Calculated properties

r2SCAN+rVV10 gives C$_{19}$H$_{16}$CrO$_{3}$Si (P-1, no. 2) a mean Bader charge (H) of 0.04 e and a mean Bader charge (C) of -0.06 e. r2SCAN with spin–orbit coupling gives Ni$_{3}$Rh$_{2}$Pt$_{4}$ (C2/m, no. 12) an orbital moments (spins along b, Rh) of 0.053 μB and an orbital moments (spins along [1 0 −0.07], Rh) of 0.047 μB. GW (G0W0@HSE06) gives Ag$_{2}$SnTe$_{2}$Se (Cmc2$_{1}$, no. 36) a calculated least direct gap of 0.77 eV. r2SCAN gives SrHg$_{2}$In$_{2}$ (I4/mmm, no. 139) a quadrupole coupling size (Hg) of 87.7 MHz and a highest NQR line (Hg) of 43.9 MHz.